First-principles data

| crystal | symmetry | system | functional | remark | result |
|---|---|---|---|---|---|
| gaseous ZnCpCl | - | name: chloro(cyclopentadienyl)zinc | G0W0@ωB97X-D3(BJ)//ωB97X-D3(BJ) | not checked against measurements | binding energy of occupied level 8 (counted from the highest, with levels of like energy grouped) 17.5 eV; binding energy of occupied level 9 (counted from the highest, with levels of like energy grouped) 18.4 eV; binding energy of occupied level 10 (counted from the highest, with levels of like energy grouped) 18.6 eV; binding energy of occupied level 11 (counted from the highest, with levels of like energy grouped) 23.1 eV; binding energy of occupied level 12 (counted from the highest, with levels of like energy grouped) 24.0 eV; binding energy of occupied level 13 (counted from the highest, with levels of like energy grouped) 27.7 eV |
| Mg substituting for one Rh atom 2.2 Å beneath the stepped Rh(211) surface | - | - | RPBE on rescaled rev-vdW-DF2 geometries | the same calculation in rev-vdW-DF2 missed its lab check on pure metals | substitution energy (Mg taken from solid Mg, Rh returned to solid Rh) -1.03 eV; segregation energy (from the like site 4.5 Å deep, negative if this site is favored) -0.41 eV |
| cubic gallium(III) phosphide | - | vacancy–silicon defect pair (Va_P–Si_Ga), charge state +1, total spin 1/2, point group approx. Cs | DD-PBE0 on HSE06 geometries | this charge is never the stable one | net spin on all the Ga atoms 0.31 electrons; net spin on all the P atoms 0.33 electrons; net spin on all the Si atoms 0.36 electrons |
| Mo(110), with half a layer of O in threefold hollows (2×1) | - | one impact of a neutral 15 eV Ar atom, incident along the normal, aimed at a point 0.1 Å from the middle of the widest gap between the top atoms, on a line that passes 1.57 Å from Mo 0.1 Å below the top and 1.60 Å from Mo 0.1 Å below the top, slab at 0 K, depths below the host's highest atom, negative above it | r2SCAN molecular dynamics | one trajectory, not a mean | distance from the projectile to its nearest atom (at 57.1 fs) 2.11 Å; distance from the projectile to its nearest atom (at 78.1 fs) 2.68 Å; distance from the projectile to its nearest atom (at 96.1 fs) 2.96 Å; distance from the projectile to its nearest atom (at 111.1 fs) 3.22 Å; distance from the projectile to its nearest atom (at 126.1 fs) 3.56 Å; distance from the projectile to its nearest atom (at 141.1 fs) 3.97 Å |
| a-Zr2Al2O7 | - | one Kr atom, at the migration bottleneck of one glass model, centred 1.89 Å from the nearest atom before gas insertion, tightest contact 2.47 Å from guest Kr to host O | PBE0-D3(BJ) on r2SCAN+rVV10 geometries | not checked against measurements; a learned potential made the glass; bonds of the glass change; a lower path may be missing | barrier to permeation (highest point of the easiest path through the glass, relative to the free gas) 5.75 eV; barrier to diffusion (highest point of the easiest path through the glass, relative to the lowest site) 4.24 eV |
| low quartz (silicon dioxide) | - | tin–arsenic defect pair (Sn_Si–As_Si), charge 0, spin 1/2, about C1 symmetry, nucleus: Si with 4 O at 1.61 to 1.62 Å, 3.15 Å from the atom with the most spin | DD-PBE0 on HSE06 geometries | this charge is never the stable one; the isotropic part lacks core polarization | isotropic ²⁹Si hyperfine coupling a -18.8 MHz; axial ²⁹Si hyperfine coupling b (A∥ = a + 2b) -3.06 MHz |
| amorphous In-Ga mixed oxide with a molar In-to-Ga ratio of 1:2 | - | In atom (bonded to 6 O; 3.32 Å from the defect) at an O vacancy (charge +2; the missing O was bonded to 1 In and 2 Ga; nearest metals Ga at 1.8 Å, In at 2.1 Å, Ga at 2.6 Å, Ga at 3.2 Å and In at 3.3 Å) | HSE06 on r2SCAN geometries | such values missed their lab check, which had only other elements; a learned potential made the glass; includes a lasting rearrangement of the glass | quadrupole coupling C_Q of ¹¹⁵In 214 MHz |
| Zn2SnO4 | P4122 | Ti on Zn's site, on the 4a site with 6 O neighbours at a mean 2.13 Å | r2SCAN with HSE06 band edges | a lower state may be missing; a further charge may be stable; this method missed its lab check | lowest stable charge 0.00 e |
| cuprite copper(I) oxide | - | nickel interstitial (Ni_i), lowest-energy state along the hop path | DFT-HSE06 | a rival form or path lies close; not checked against measurements | lowest principal value of the elastic dipole (positive if it expands the crystal) (charge 0) 1.2 eV; middle principal value of the elastic dipole (positive if it expands the crystal) (charge 0) 3.9 eV; highest principal value of the elastic dipole (positive if it expands the crystal) (charge 0) 7.4 eV |
| platinum | Fm-3m, cubic | Br bound to a monovacancy, vacancies in thermal equilibrium, Br2 partial pressure of 1 bar, neglecting compound formation | r2SCAN+rVV10 on rescaled r2SCAN geometries | not checked against measurements; run without spin, though r2SCAN would give the crystal moments | log10 of the solubility in Br atoms per host atom (100 °C) -40.4; log10 of the solubility in Br atoms per host atom (400 °C) -23.8; log10 of the solubility in Br atoms per host atom (800 °C) -16.1 |
| Si0.5Ge0.5(100)(2×1) surface with one chlorine atom bonded to each end of every dimer | - | Cl atom (bonded to Si of the surface; Cl-surface Si 2.11 Å) of reacted Cl2 (split into 2 × Cl (on Si)), coverage = 0.82/nm2 | PBEsol ΔSCF on r2SCAN+rVV10 geometries | one random arrangement of the alloy; other products may be lower | core-level Cl 2p3/2 binding energy (from the vacuum level of the adsorbate-free surface, calibrated to one measured line) 204.63 eV |
| clean (-111) facet of m-HfO2 | - | band of the umbrella of CH3 bonded to Si (3 modes per cell) at the reacting site after the step SiMe3Cl → SiMe3* + Cl*, lateral cell size 1.3 nm² | rev-vdW-DF2 | not checked against measurements; the product may have lower forms | infrared intensity (per cell, field normal to the surface) 19 km/mol |
| substitutional S on the O site near the interface of amorphous HfO2 on monolayer MoS2 | - | a-HfO2 side, 1.2 Å from interface 1, site with 3 Hf nearest neighbors | HSE06+D3(BJ) | one site in one model; a metastable level; includes a wider rearrangement of the stack; this method missed its lab check | transition level below conduction band of monolayer MoS2 (+1/0) 1.45 eV; transition level above valence band of amorphous HfO2 (+1/0) 1.50 eV; transition level below conduction band of amorphous HfO2 (+1/0) 4.06 eV |
| amorphous In-Zn mixed oxide with a molar In-to-Zn ratio of 2:1 | - | Zn atom (bonded to 3 O; to 4 O without the defect; 2.14 Å from the defect) at an O vacancy (charge +2; the missing O was bonded to 3 In and 1 Zn; nearest metals Zn at 2.1 Å, In at 2.4 Å, In at 2.5 Å, In at 3.0 Å and Zn at 3.7 Å) | HSE06 on r2SCAN geometries | such values missed their lab check; a learned potential made the glass; includes a lasting rearrangement of the glass | quadrupole coupling C_Q of ⁶⁷Zn 49.2 MHz |
| cubic diamond (carbon) | - | sodium interstitial (Na_i), q = -1 | DFT-r2SCAN | - | distance from Na to C (the 6th to 7th nearest C) 1.92 Å; stretching force constant between Na and C (the 6th to 7th nearest C) 14.4 eV/Å²; distance from Na to C (the 8th to 9th nearest C) 1.94 Å; stretching force constant between Na and C (the 8th to 9th nearest C) 13.1 eV/Å² |
| magnesia | Fm-3m, cubic | nitrogen–boron defect pair (N_O–B_Mg), charge 0, Cs symmetry, local vibrational mode: the highest of 4, shared by the defect's B and N | DFT-r2SCAN | its lab check passed, but had no case like this | isotope shift of the harmonic wavenumber (¹⁵N in place of ¹⁴N at the defect's N) -13.7 cm-1; isotope shift of the harmonic wavenumber (¹⁰B in place of ¹¹B at the defect's B) 38.0 cm-1 |
| Si22C22O33H66 model of organosilicate glass (SiCOH) with a methyl-to-silicon ratio of 1 | - | one Kr atom, at the migration bottleneck of one glass model, centred 1.96 Å from the nearest atom before gas insertion, tightest contact 2.66 Å from guest Kr to host H | transition-state theory on r2SCAN+rVV10 | not checked against measurements; the glass is a bond-switching model; uncertain by an order of magnitude or more; a real film may be far more permeable | log10 of the permeability in mol/(m s Pa) (that cell's, dilute gas, 25 °C) -26.0; log10 of the permeability in mol/(m s Pa) (that cell's, dilute gas, 200 °C) -21.6; log10 of the permeability in mol/(m s Pa) (that cell's, dilute gas, 400 °C) -19.3 |
| gaseous InMe(SiH3) | - | name: methyl(silyl)indium | binary-encounter-Bethe (BEB) theory on G0W0 levels//ωB97X-D3(BJ) | not checked against measurements | total electron-impact ionization cross section at 50 eV 13.0 Å²; total electron-impact ionization cross section at 70 eV 13.1 Å²; total electron-impact ionization cross section at 100 eV 12.4 Å²; total electron-impact ionization cross section at 200 eV 9.57 Å²; total electron-impact ionization cross section at 500 eV 5.59 Å²; total electron-impact ionization cross section at 1000 eV 3.40 Å² |
| NH2/NH-terminated β-Si3N4(0001) (6.0 and 6.0 nm⁻², respectively) | - | reaction N-H* + Si(NCO)4 → N-Si(NCO)3* + HNCO (first ligand exchange), periodic cell with a 1.50 nm² cross section | HSE06-D3(BJ)//r2SCAN+rVV10 with a ωB97M-V cluster correction | not checked against measurements | adsorption energy before reaction (negative if bound) -0.78 eV; reaction energy (from the separated reactants to the separated products) -0.62 eV; reaction energy (from the separated reactants to the adsorbed products, before desorption) -1.13 eV; desorption energy of the gaseous product 0.51 eV |
| bare In0.5Ga0.5As(110) | - | C atom (bonded to 3 H and C; one of 2 alike) of intact adsorbed acetylacetone (enol), coverage 0.69 per nm² | r2SCAN on r2SCAN+rVV10 geometries | the alloy is an ordered stand-in; less sure, as electrons probably drifted into a level that the hole pulls down | Bader charge of C (with the core hole, counting its charge) -1.16 e; adsorbate's gain of Bader electrons with the core hole (which overstates the charge transfer) 0.20 |
| non-crystalline In–Ga–Zn oxide with [In]:[Ga]:[Zn] = 3:2:1 | - | O atom (bonded to 2 In and 1 Ga; 2.78 Å from the defect) at interstitial H (charge +1; as a hydroxyl; nearest metals Zn at 2.4 Å, In at 2.5 Å, Zn at 2.5 Å, Ga at 2.6 Å and Zn at 2.7 Å) | DFT-r2SCAN | not checked against measurements; a learned potential made the glass; without the cell's charged background, about 0.2 eV higher per unit of positive charge; with the core hole its sign may differ | initial-state O 1s binding-energy shift (relative to its element's mean in the defect-free film) -0.41 eV; initial-state O 1s binding-energy shift (relative to the same atom without the defect) 0.00 eV |
| the gas-phase dissociation CoCp(NCMe)⁻ → Co(NCMe) + Cp⁻ | - | NCMe: acetonitrile | ωB97M-V//ωB97X-D3(BJ) | not checked against measurements; the ion may have a lower form; a ground state's spin is unsure; spin-contaminated | dissociation energy at 0 K 2.80 eV |
| wurtzite zinc(II) oxide | - | antimony atom occupying a zinc lattice site (Sb_Zn), defect charge +2, spin moment 1 μB, scattering by free carriers excluded, direction-averaged | PBEsol (partly with r2SCAN force constants) + T-matrix and Boltzmann transport | the same calculation in r2SCAN missed its lab check on dopants that give free carriers; the defect's scattering is probably a little low; leaves out scattering by the defect's spin or reorientation | lattice thermal conductivity at 300 K (1e17 defects/cm³) 46.3 W/(m K); lattice thermal conductivity at 300 K (1e18 defects/cm³) 45.2 W/(m K); lattice thermal conductivity at 300 K (1e19 defects/cm³) 38.7 W/(m K); lattice thermal conductivity at 300 K (1e20 defects/cm³) 21.6 W/(m K); lattice thermal conductivity at 300 K (1e21 defects/cm³) 6.94 W/(m K) |
| O vacancy with extra NH, near the a-HfO2/a-InGaZn4O7 interface | - | depth in a-InGaZn4O7 = 0.6 Å, relative to interface 1 | DFT-HSE06 | one site in one model; shallow levels aren't counted; the passivant doesn't stay bonded at the defect; includes a wider rearrangement of the stack; a more oxidized form may be more stable; its depth differs with its charge | stable charge with the Fermi level at the VBM of amorphous InGaZn4O7 6 e |
| F-43m GaP containing 7.7×10²⁰ cm⁻³ of S_P defects (3.12% of P sites) | - | periodically doped with neutral impurities, r2SCAN cell parameters from before doping, excluding SOC | HSE06 on r2SCAN geometries | this method missed its lab check | optical effective mass (undoped host with as many electrons in rigid bands) 0.420 m_e; unscreened plasma energy (undoped host with as many electrons in rigid bands) 1.59 eV |
| tungsten | Im-3m, cubic | Be impurity | RPBE on r2SCAN geometries | the same calculation in r2SCAN missed its lab check on differences between solutes | equilibrium activation energy of diffusion by vacancies, from its most stable site 4.87 eV |
| β-Ga2O3 | C2/m | Se on O's site, threefold (two octahedral Ga neighbors) O site, charge +2, Se relaxed off the site, no free-carrier scattering, averaged over directions | PBEsol (partly with r2SCAN force constants) + T-matrix and Boltzmann transport | the same calculation in r2SCAN missed its lab check on dopants that give free carriers; the defect's scattering is probably a little low | threshold defect concentration (lowering the lattice thermal conductivity at 300 K by 10%) 2e+19 cm⁻³; threshold defect concentration (lowering the lattice thermal conductivity at 300 K by 50%) 3.1e+20 cm⁻³ |
| amorphous Ga-Zn mixed oxide with a molar Ga-to-Zn ratio of 5:1 | - | Ga atom (with a share of the trapped electrons; neighbours O at 1.85, 1.90 and 1.94 Å; nearest metal Ga at 2.41 Å; 1.57 Å from the defect) at an O vacancy (charge 0; the missing O was bonded to 2 Ga and 1 Zn; nearest metals Ga at 1.4 Å, Ga at 1.6 Å, Zn at 2.3 Å, Ga at 2.8 Å and Ga at 3.2 Å) | LAK on r2SCAN geometries | such values missed their lab check; a learned potential made the glass | quadrupole coupling C_Q of ⁷¹Ga -23.8 MHz; field-gradient asymmetry η 0.47 |
| CdTe | F-43m | in compression along [111], other stresses relaxed | DFT-PBEsol | past the first instability in r2SCAN | true compressive stress (at 24.5% compressive strain) 8.12 GPa; true compressive stress (at 25% compressive strain) 8.15 GPa; true compressive stress (at 26% compressive strain) 8.13 GPa; true compressive stress (at 28% compressive strain) 7.94 GPa |
| a free-standing (111) film of 6 cation layers cut from monoclinic (P21/c) Hf0.5Zr0.5O2 | - | Hf and Zr in alternate planes, bare, doped with 1 Ti for Hf per 49 Å² cell, dopants in the second cation layer | one-shot HSE06 on r2SCAN+rVV10 orbitals and geometries | the same calculation in r2SCAN+rVV10 missed its lab check | segregation energy from the film's middle (negative if favorable) -0.188 eV per Ti |
| the gas-phase dissociative electron attachment e⁻ + PtMe2(PMe3) → PtMe2⁻ + PMe3 | - | - | PBE0-D3(BJ)//ωB97X-D3(BJ) | not checked against measurements | thermochemical threshold energy at 0 K 0.97 eV |
| reconstructed OH-terminated amorphous InGaZnO4 after addition of HF at 3.4 per nm² | - | recoil ejection of ZnF from the surface, ZnF (bridging ligands included) given a 8.927 eV kick normal to and out of the surface, 3 Zn-O and 1 F-Zn bonds to the surface, Zn lying 1.29 Å below the top atom, 1.16 nm² lateral cell, 0 K, one MD run | r2SCAN molecular dynamics | may be off, as the trajectory didn't conserve energy well; a learned potential made the glass | angle of its flight from the normal (as the ZnF(OH) comes clear) 28 degrees; kinetic energy of its lateral motion (as the ZnF(OH) comes clear) 0.16 eV; kinetic energy of its rotation and vibration (as the ZnF(OH) comes clear) 1.33 eV; kinetic energy of the slab (as the ZnF(OH) comes clear) 1.51 eV; largest displacement in the slab (as the ZnF(OH) comes clear) 1.07 Å |